Formula & Space group & System & Functional & Remark & Result \\
\hline
Mo(NMe2)4 adsorbed on bare θ-TaN(0001), ending in Ta & - & coverage 1.12 per nm², intact & r²SCAN+rVV10 & the program warned about an electronic state; partly dissociated, with a bond stretched by over 18%; the surface is metastable, as it has a lower form; at best metastable, as a reacted form is lower in r2SCAN+rVV10 & shortest Mo-Ta bond length between adsorbate and surface 2.54 angstrom; shortest C-Ta bond length between adsorbate and surface 2.64 angstrom; shortest N-Ta bond length between adsorbate and surface 2.19 angstrom; shortest H-Ta bond length between adsorbate and surface 2.13 angstrom; largest adsorption-induced change in Mo-N bond length 0.486 angstrom; largest adsorption-induced change in C-H bond length 0.035 angstrom \\
gallium arsenide (GaAs) & F4̄3m & aluminum on a gallium site at a coherent twin boundary (CTB) on (111), ortho-twin, in the 0 charge state & PBEsol on rescaled r²SCAN geometries (VASP) & not checked against measurements & segregation energy at the site closest to the fault plane (negative = bound) -0.002 eV; minimum segregation energy among sites near the fault, negative if attractive -0.010 eV \\
wurtzite ZnO & - & (0001) film at 0% biaxial strain, uniform polarization reversal through the layered hexagonal structure & PBEsol & the same calculation in r2SCAN+rVV10 missed its lab check; real films switch at far lower fields & intrinsic Ec from the steepest slope of the path (forward) 28.2 MV/cm; intrinsic coercive field for backward switching, from the steepest slope of the energy path 28.2 MV/cm \\
gaseous CuCp(OH) & - & name: (cyclopentadienyl)(hydroxo)copper & ωB97X-D3(BJ) & - & shortest Cu–C bond length (central atom to ligand) 2.180 angstrom; maximum centre-to-ligand Cu–C distance 2.278 angstrom; interatomic distance d(Cu-O) 1.780 angstrom; ∠(Cp_cent–Cu–O) 171 degrees \\
α-cristobalite SiO2(101) with 4.9 single silanols per nm² & - & N atom (in C4H14N3Sn; bonded to 2 H and Sn; accepting an H bond from O) of the adsorbed product of the step O-Sn(NMe2)3* + NH3 → O-Sn(NH2)(NMe2)2* + HNMe2 (earlier: Sn(NMe2)4 binds at O-H and loses NMe2 as HNMe2), coverage 0.61 per nm² & r²SCAN ΔSCF on r²SCAN+rVV10 geometries & its lab check passed, but had no case like this; the product may have lower forms & N 1s XPS peak position on a binding-energy scale zeroed at the adsorbate-free surface's vacuum level and calibrated with one measured line 404.71 eV \\
amorphous Al₂O₃ surface at a coverage of 7.2 F atoms per nm² & - & surface F atom (bonded to Al; accepting an H bond from Br; 0.4 Å above the adsorbate-free surface's top heavy atom) beside intact adsorbed HBr, adsorbate coverage of 0.90 per nm² & r²SCAN on r²SCAN+rVV10 geometries & one small patch, and a learned potential made the glass; the surface is metastable, as it has a lower form; a bond of the surface opens & net Bader charge of the fluorine atom in the ground state -0.82 e; Bader charge on core-ionised F, counting the hole's positive charge -0.01 e \\
rocksalt-structured Al₀.₇₅Sc₀.₂₅N with substitutional Y at a cation fraction of 4.17% & - & zero stress, one Al₃₄Sc₁₂Y₂N₄₈ special quasirandom structure (SQS) & HSE06 on r²SCAN+rVV10 geometries & the same calculation in r2SCAN+rVV10 missed its lab check & energy referenced to the wurtzite polymorph 195.8 meV per formula unit \\
Cu & Fm-3m & free-standing 1.86 nm thick (111) film, 9 atomic layers, with 9 O atoms/nm² adsorbed in an ordered layer on the top face, 300 K, current along [10-1] & RPBE on rescaled r²SCAN geometries & not checked against measurements; functionals differ widely on its moments & ballistic conductance per unit width at E − EF = -0.2 eV 18.4 G₀/nm; ballistic conductance per unit width at E − EF = -0.1 eV 19.3 G₀/nm; ballistic conductance per unit width at E − EF = +0.1 eV 18.5 G₀/nm; ballistic conductance per unit width at E − EF = +0.2 eV 18.9 G₀/nm \\
ditantalum nitride (Ta₂N) & P3̄1m & F bound to the Ta vacancy, fluorine with 3 Ta and 3 N in its coordination shell & r2SCAN & rough, from a coarse k-mesh & defect relaxation volume -1.0 Å3 \\
single N₂ molecule in an interstitial position in low-density (5.24 g/cm³) amorphous InGaZnO₄ & - & site: beside a void, species at charge 0: N₂ molecule, metal bonds: none for one N and In at 2.61 Å for the other, Fermi level: CBM, reference: N₂ gas & HSE06 (relaxed in HSE06) & a learned potential made the glass; not checked against measurements; without dispersion; one site in one model & E_f (q = 0) 0.23 eV \\
the gas-phase ion-pair formation e⁻ + InMe2(NMe2) → InMe(NMe2)⁺ + CH3⁻ + e⁻ & - & - & PBE0-D3(BJ)//ωB97X-D3(BJ) & not checked against measurements & thermochemical threshold at 0 K 8.81 eV \\
Ga₂O₃ in the amorphous state & - & Ga atom (bonded to 5 O; 3.47 Å from the defect) at an O vacancy holding one H (charge +1; as H on metal; the missing O was bonded to 4 Ga; nearest metals Ga at 1.8 Å, Ga at 2.1 Å, Ga at 2.2 Å, Ga at 2.3 Å and Ga at 3.4 Å) & LAK on r²SCAN geometries & such values missed their lab check; a learned potential made the glass & C_Q(⁷¹Ga) 9.8 MHz \\